DFT results

Calculations on the recoil ejection of NH3 from the surface of rearranged form of amorphous Si3N4 with NH2 and NH, then modified (added HCl: 3.4 per nm²) (kick along the outward normal to the group NH3 as a whole, which has 1 N-Si bond to the surface and whose N lies 2.00 Å below the highest atom, 1.16 nm² cell at 0 K) with r2SCAN molecular dynamics (remark: not checked against measurements; may be off, as the trajectory didn't conserve energy well; a learned potential made the glass) yield an estimated outward translational kinetic energy of emitted NH3 far from the surface, given a recoil of 4.206 eV of 0.02 eV.
Calculations on the recoil ejection of NH3 from the surface of aminated monoclinic HfO2(001), with 3.8 bridging NH2 and 3.8 bridging OH per nm², then modified (added HF: 5.7 per nm²) (kick along the outward normal to the group NH3 as a whole, which has no covalent bonds to the surface and whose N lies 0.73 Å below the highest atom, 1.06 nm² cell at 0 K) with r2SCAN molecular dynamics (remark: not checked against measurements) yield an estimated outward translational kinetic energy of emitted NH3 far from the surface, given a recoil of 0.6074 eV of 0.01 eV, an estimated outward translational kinetic energy of emitted NH3 far from the surface, given a recoil of 0.7644 eV of 0.17 eV and an estimated outward translational kinetic energy of emitted NH3 far from the surface, given a recoil of 1.274 eV of 0.66 eV.